Calculated properties

| Formula | Symmetry | Method | Calculated least direct gap [eV] | Calculated band gap with spin-orbit coupling [eV] | Density [g/cm³] | Energy above competing phases [meV/atom] |
|---|---|---|---|---|---|---|
| Ba2LuNbO6 | Fm-3m | HSE | 4.59 | 4.56 | 7.21 | -59 |